Ba2MnF7 [P21/c]
functional: r2SCAN+U
V/N: 16.1 Å³/atom

SrLa2Re4O12 [Pmm2]
functional: HSE
V/N: 13.1 Å³/atom

CoGaAl2 [Cm], non-spin-polarized
functional: r²SCAN
V/N: 14.3 Å³/atom

Hf17Pd6Cu2 [I4/mmm]
functional: GGA-PBEsol
V/N: 18.8 Å³/atom